Calculated properties

Task: estimate the r2SCAN+rVV10 result for the etch step (*O)2SiF(OH) + H2O(g) → (*O)SiF(OH)2 + *OH (H2O breaking the Si-O back bond) on a-SiO2 surface, OH coverage 4.1 nm⁻² (at a site where one Si atom starts bonded to F at 1.59, O at 1.59, O at 1.61, O at 1.63 Å, 1.45 nm² cell) (remark: one patch of a glass that a learned potential made; one site of one small amorphous model; the reference surface relaxed to a lower form; the surface is metastable, as it has a lower form).
Answer: zero-point correction to the activation barrier (from the adsorbed state) -0.07 eV, zero-point correction to the transition-state energy (relative to the separated reactants) 0.02 eV, zero-point correction to the adsorption energy before reaction 0.09 eV and zero-point correction to the reaction energy (from the separated reactants to the product) 0.06 eV